BaPtZn in P63/mmc, Al substituting for Zn, 1 in 12
functional: GGA-PBEsol
substitutional energy: -0.25 eV

tetragonal spinel GeCu2O4, Ir atom occupying a Cu lattice site (Ir_Cu), 1 of 8 replaced
functional: r²SCAN
substitutional energy: 2.26 eV

tetragonal AgCuHgGeS4 in I-4, #82, P atom occupying a S lattice site (P_S), 1 of 16 replaced
functional: PBEsol+D3(BJ)
remark: doubtful: it includes the strain energy of another functional's geometry
substitutional energy: 1.39 eV

tetragonal ordered BeSn0.5Si0.5As2 in I-4, #82, Mg atom occupying a Be lattice site (Mg_Be) (site 2 of 2), 1 of 10 replaced
functional: HSE
remark: doubtful: it includes the strain energy of another functional's geometry
substitutional energy: -0.26 eV

HfNb2Ti3C6 in C2/m, B substituting for C (site 2 of 2), 1 in 18
functional: GGA-PBEsol
substitutional energy: 0.65 eV

monoclinic yttrium scandium indium telluride (YSc2In3Te6) in C2/m, #12, I atom occupying a Te lattice site (I_Te) (site 1 of 2), 1 of 18 replaced
functional: HSE
substitutional energy: 0.81 eV

tetragonal ordered KLiS0.5Se0.5 in P4mm, #99, N atom occupying a S lattice site (N_S), 1 of 4 replaced
functional: rMS-RPBEl
remark: doubtful: it includes the strain energy of another functional's geometry
substitutional energy: 5.08 eV

Au4In2SnSb in I4/mmm, Pb substituting for Sn, 1 in 4
functional: r2SCAN+SOC
remark: doubtful: it includes the strain energy of another functional's geometry
substitutional energy: 0.23 eV

Cu3AsS4 in Pmn21, Hg substituting for Cu (site 1 of 2), 1 in 12
functional: HSE
substitutional energy: 1.57 eV

monoclinic tantalum tungsten carbide (Ta2W3C5) in Cm, #8, Mo atom occupying a W lattice site (Mo_W) (site 2 of 2), 1 of 9 replaced
functional: HSE
substitutional energy: 0.02 eV

monoclinic sodium tellurite (Na2TeO3) in P21/c, #14, N atom occupying an O lattice site (N_O) (site 3 of 3), 1 of 24 replaced
functional: HSE
substitutional energy: 5.11 eV

C15 TaV2 in Fd-3m, Co substituting for V, 1 in 16
functional: HSE
substitutional energy: -1.05 eV

α-tin monoxide in P4/nmm, #129, Pb atom occupying a Sn lattice site (Pb_Sn), 1 of 16 replaced
functional: r2SCAN+rVV10
substitutional energy: 0.18 eV

monoclinic zirconium tantalum nitride (Zr5TaN6) in Pm, #6, S atom occupying a N lattice site (S_N) (next to 1 Ta and 5 Zr), 1 of 12 replaced
functional: r²SCAN
substitutional energy: 2.49 eV

Sn3Si5 in Pm, Er substituting for Sn (site 1 of 3), 1 in 12
functional: MACE-MPA-0 (machine-learned potential)
substitutional energy: 0.97 eV

trigonal barium iron aluminum oxide (Ba3Fe2AlO9) in P-3m1, #164, Ca atom occupying a Ba lattice site (Ca_Ba) (site 2 of 2), 1 of 9 replaced
functional: GGA-PBEsol
remark: doubtful: the cells may differ in a second way, such as a distortion that only some of them made, so their differences needn't come from the stated change
substitutional energy: -0.11 eV

TiTaAlC in P-6m2, V substituting for Ti, 1 in 8
functional: PET-OMat-S (machine-learned potential)
substitutional energy: 0.60 eV

Sr2Pd4InAs3 in C222, Pt substituting for Pd (site 1 of 3), 1 in 12
functional: PET-OMat-S (machine-learned potential)
substitutional energy: 0.13 eV

Co2AuSi4 in R-3m, Cd substituting for Au, 1 in 4
functional: HSE
remark: doubtful: it includes the strain energy of another functional's geometry
substitutional energy: 0.16 eV

tetragonal Mg3In2Ge3N8 in P-4, #81, Zn atom occupying a Mg lattice site (Zn_Mg) (site 1 of 2), 1 of 6 replaced
functional: r2SCAN-L
remark: doubtful: it includes the strain energy of another functional's geometry
substitutional energy: 1.55 eV

orthorhombic cadmium zinc telluride (Cd5ZnTe6) in I222, #23, Sb atom occupying a Te lattice site (Sb_Te) (next to 3 Cd and 1 Zn), 1 of 12 replaced
functional: HSE
remark: doubtful: it includes the strain energy of another functional's geometry
substitutional energy: 1.76 eV

trigonal RuCd2C6N6 in P-31m, #162, Se atom occupying a N lattice site (Se_N), 1 of 18 replaced
functional: PET-OMat-S (machine-learned potential)
substitutional energy: 2.56 eV

cubic strontium platinum germanide (SrPt4Ge12) in Im-3, #204, Al atom occupying a Ge lattice site (Al_Ge), 1 of 24 replaced
functional: r²SCAN
substitutional energy: -0.02 eV

Cu1 K1 O1 in #139, rubidium substitutional on potassium, 1 in 12
functional: HSE
remark: doubtful: it includes the strain energy of another functional's geometry
substitutional energy: 0.13 eV